Calculated properties

MnVRh2 (P4/mmm) (4 + 4 superlattice) was studied in MACE-MPA-0 (machine-learned potential), where its volume equals 13.9 Å³ per atom.